First-principles data

With HSE06 (partly with r2SCAN force constants) + T-matrix and Boltzmann transport, we obtain for silicon in an interstitial position in α-Al2O3 (space group R-3c) (charge state +4, free-carrier scattering neglected, defect concentration 1 × 10²⁰ cm⁻³) (remark: the same calculation in r2SCAN missed its lab check on dopants that give free carriers; the defect's scattering is probably a little low) an in-plane (⊥ c) lattice thermal conductivity at 300 K of 26.5 W/(m K) and a phonon thermal conductivity parallel to the c-axis at T = 300 K of 27.4 W/(m K).
Calculations on an unsupported 6-cation-layer ZrO2 (001) slab cleaved from the monoclinic P21/c phase (each surface carrying 1 added H2O per 27 Å²) with r2SCAN on r2SCAN+rVV10 geometries (remark: not checked against measurements) yield an excess energy over the bulk monoclinic (P21/c) polymorph and free H2O molecules at 0 K of 114.1 meV per cation.
With optB88-vdW//r2SCAN+rVV10, we obtain for tricarbonyl(cycloheptatriene)molybdenum adsorbed on a full inhibitor layer of butanethiol (bound by BuSH → C4H9S* + ½ H2; 5.6 per nm²) on clean TiN(100) surface (surface cell area 1.78 nm²) (remark: not checked against measurements; its electronic state is in doubt; the reference layer relaxed to a lower form) a molecular adsorption energy (negative if bound) of -0.59 eV.
With ωB97M-V/C-PCM//B3LYP-D4, we obtain for the aqueous reaction between the OH⁻ anion and Ge(OH)3-F that breaks the Ge–F bond (with 3 extra explicit water molecules and 1 M etchant, via an associative route) (remark: this method missed its lab check; the change with temperature is unreliable) a per-bond log10 TST rate (rate in s⁻¹) for 1 M etchant at T = 80 °C of 9.5.
With PBEsol on r2SCAN geometries, we obtain for Ag_W in a-WN (sample mean, one value per site) (remark: not checked against measurements; a learned potential made the glass) an energy of substitution with Ag and W chemical potentials taken from the bulk elements of 2.36 eV.
With RPBE + harmonic transition-state theory on rescaled rev-vdW-DF2 geometries and vibrations, we obtain for outward hopping of O atoms at the Al-terminated (001) facet of θ-CuAl2 (initial state: most stable subsurface site down to 2.15 Å, final state: most stable surface site, 1.4 O atoms nm⁻²) (remark: not checked against measurements) a log10 of the rate coefficient in 1/s at 200 °C of 3.4, a log10 of the rate coefficient in 1/s at 300 °C of 5.1 and a log10 of the rate coefficient in 1/s at 400 °C of 6.3.
Calculations on the aqueous cleavage of the Si-O bond of Si(OH)2-O in the ring Si(OH)2O(Si(OH)2O)3 (a cluster model of SiO2) by water (3 further explicit waters, in pure water, associative path) with LC-ωPBE-D3(BJ)/SMD//B3LYP-D4 (remark: this method missed its lab check; the change with temperature is unreliable) yield a log10(k_Eyring/s⁻¹) per bond at 80 °C in pure water of 0.7 and a log10(k_Eyring/s⁻¹) per bond at 160 °C in pure water of 1.1.
Calculations on an O atom (bonded to 1 Ga and 3 Zn; 3.91 Å from the defect) at interstitial H (charge +1; as a hydroxyl; nearest metals Zn at 2.3 Å, Zn at 2.5 Å, Zn at 2.5 Å, In at 2.6 Å and Ga at 2.7 Å) in amorphous In-Ga-Zn oxide (In:Ga:Zn = 1:1:4) with r²SCAN (remark: not checked against measurements; a learned potential made the glass; without the cell's charged background, about 0.2 eV higher per unit of positive charge; with the core hole its sign may differ) yield a ΔEB(O 1s, initial state) with respect to the pristine-film O average of 0.63 eV and an O 1s binding energy shift in the initial-state approximation, relative to the same atom without the defect of -0.17 eV.
With r2SCAN+rVV10, we obtain for CF2 on Mo(110) bearing a (2×1) half layer of O at threefold sites (molecularly adsorbed at 0.89 per nm²) a q_ads (Bader, net) of -0.71 e and a work function change upon adsorption of 0.29 eV.
Calculations on a full inhibitor layer of imidazole (bound by imidazole → imidazole*) on amorphous SiO2 with 4.1 OH per 100 Å² of surface (1.45 nm² surface unit cell, packing density 4.8 molecules/nm²) with HSE06-D3(BJ)//r2SCAN+rVV10 (remark: r2SCAN+rVV10 missed its lab check on layers' densities and losses; one patch of a glass that a learned potential made; the slab has a lower form; this layer may not form) yield a reaction energy per molecule, averaged over the layer of -1.00 eV and a ΔE for re-adding the most weakly bound molecule to the layer of -0.80 eV.
With r²SCAN, we obtain for F on O's site in amorphous In-Ga-Zn oxide (In:Ga:Zn = 2:1:2) (charge -1, as a fluoride ion, with two electrons trapped near it, with F bonded to In at 2.20 Å, In at 2.22 Å, Zn at 2.30 Å) (remark: a learned potential made the glass; in a larger cell the conduction band may take its electrons) a highest harmonic vibrational frequency of the defect atoms (host fixed) of 365 cm-1 and a Bader charge on that F atom of -0.81 e.
Calculations on the reaction Ti(CH3NCH2)(N(CH3)2)* → Ti(N(CH3)2)* + CH3NCH2* on Si-terminated C54-TiSi2(111) with rev-vdW-DF2 (remark: this method puts whole depositions too far uphill) yield a reaction energy E_rxn, non-interacting separate adsorbates of -0.22 eV.